Simulation summary

We ran r2SCAN ΔSCF on r2SCAN+rVV10 geometries on a surface Ru atom (bonded to O and 9 Ru, and to C of the adsorbate; 1.0 Å below the adsorbate-free surface's top heavy atom) beside the adsorbed product of the step Ru(EtCp)2 → C14H17Ru* + H* (Ru(EtCp)2 dissociates at a C-H bond of an ethyl's CH3) on Ru(0001), with a quarter layer of O in hcp hollows (2×2) (coverage 0.99 per nm²) (remark: its lab check passed, but had no case like this; the product may have lower forms) and found that its Ru 3d5/2 core-electron binding energy (CEBE) from EF on a scale anchored to one measured line is 280.20 eV, its Ru 3d5/2 core-level shift with respect to the substrate line is 0.20 eV, its initial-state contribution to the Ru 3d5/2 core-level shift relative to the substrate peak is 0.20 eV and its Ru 3d5/2 core-level shift from the substrate line (final-state part only) is 0.00 eV.